Crystal & Symmetry & Theory & Remark & ΔH$_{mix}$ relative to Ta$_2$Se$_3$ (P21/m) and Ta$_2$Te$_3$ (P21/m) [meV/atom] \\
\hline
monoclinic Ta$_2$TeSe$_2$ & Pm & PET-OMat-S (machine-learned potential) & doubtful: the cells may differ in a second way, such as a distortion that only some of them made, so their differences needn't come from the stated change & 15.03 \\